Computed values

## Zr2SiGeO8 [I-4m2]
SevenNet-0 (machine-learned potential) results
energy of formation: -2.81 eV per atom

## monoclinic Al2Si2TeS [P2/m]
rVV10 results
energy of formation: -0.47 eV per atom

## Sb2AlNAs2 [P3m1]
HSE06 results
energy of formation: 0.32 eV per atom

## hexagonal ScNb2B6 [P6/mmm]
LDA results
energy of formation: -0.94 eV per atom

## tetragonal Pt5Au [P4/mmm]
LAK results
energy of formation: 0.02 eV per atom

## orthorhombic TiTaGaAl [Pmmm]
rMS-RPBEl results
energy of formation: -0.34 eV per atom

## monoclinic NaLi2Lu3S6 [C2/m]
PET-OMat-S (machine-learned potential) results
energy of formation: -1.86 eV per atom

## Ta5C2Ge2Sn [R3m]
HSE06 results
energy of formation: 0.24 eV per atom

## rhombohedral Hg4SSe3 [R-3m]
r²SCAN results
energy of formation: -0.10 eV per atom

## Co2IrSi3 [P4/mmm]
r2SCAN-L results
energy of formation: -0.21 eV per atom

## CrVO4-type InPO4 [Cmcm]
HSE06 results
remark: doubtful: it includes the strain energy of another functional's geometry
energy of formation: -2.14 eV per atom

## rhombohedral Hf3S5Se [R3]
r2SCAN+D3(BJ) results
energy of formation: -1.83 eV per atom